crystal	symmetry	method	result
K4PbPu3O12	Im-3m	r2SCAN meta-GGA	Pu spin moment magnitude (with SOC) 1.78 μ_B; net spin magnetisation including spin-orbit coupling 5.65 μB per formula unit
AgBi2RuO6	R3	r2SCAN meta-GGA	Ru spin moment magnitude (with SOC) 1.38 μ_B
NiRh2PtAl4	R-3m	r2SCAN meta-GGA	Ni spin moment magnitude (with SOC) 0.23 μ_B
CuNiI4	C2	r2SCAN+U+rVV10	Cu spin moment magnitude (with SOC) 0.32 μ_B; Ni spin moment magnitude (with SOC) 1.53 μ_B
Co2Rh2IrPt2	C2/m	r2SCAN meta-GGA	Co spin moment magnitude (with SOC) 2.19 μ_B; Rh spin moment magnitude (with SOC) 0.56 μ_B; Ir spin moment magnitude (with SOC) 0.52 μ_B; Pt spin moment magnitude (with SOC) 0.20 μ_B; net spin magnetisation including spin-orbit coupling 6.13 μB per formula unit
Cs2AgCeI6	Fm-3m	r2SCAN+U	Ce spin moment magnitude (with SOC) 1.02 μ_B; net spin magnetisation including spin-orbit coupling 0.99 μB per formula unit
CuSb2Xe4F20	I-4	r2SCAN+U+rVV10	Cu spin moment magnitude (with SOC) 0.80 μ_B; net spin magnetisation including spin-orbit coupling 1.00 μB per formula unit
LiPtH2F8	P-1	r2SCAN+rVV10	Pt spin moment magnitude (with SOC) 0.28 μ_B; net spin magnetisation including spin-orbit coupling 0.75 μB per formula unit
La4MnSn8	Pmm2	r2SCAN meta-GGA	Mn spin moment magnitude (with SOC) 3.82 μ_B
Y4CoAu3	P4/mmm	r2SCAN meta-GGA	Co spin moment magnitude (with SOC) 1.62 μ_B; net spin magnetisation including spin-orbit coupling 0.91 μB per formula unit
ZnRhTeO6	P-31c	r2SCAN meta-GGA	Rh spin moment magnitude (with SOC) 0.44 μ_B; net spin magnetisation including spin-orbit coupling 0.98 μB per formula unit
Sr2InUS6	R3	r2SCAN+rVV10	U spin moment magnitude (with SOC) 1.07 μ_B
Fe4BiAs12	Im-3	r2SCAN meta-GGA	Fe spin moment magnitude (with SOC) 1.33 μ_B
Tl2AgCuF8	P-1	r2SCAN+U	Cu spin moment magnitude (with SOC) 0.76 μ_B
Tl2FeTiO6	R3	r2SCAN+U	Fe spin moment magnitude (with SOC) 3.98 μ_B
CoRuIr2	I4/mmm	r2SCAN meta-GGA	Co spin moment magnitude (with SOC) 1.86 μ_B; Ru spin moment magnitude (with SOC) 0.21 μ_B; Ir spin moment magnitude (with SOC) 0.17 μ_B; net spin magnetisation including spin-orbit coupling 2.28 μB per formula unit